DFT results

Compound	System	Functional	me* [mₑ]
Bi3SbTe6	sheet	PBE+D3(BJ)	0.09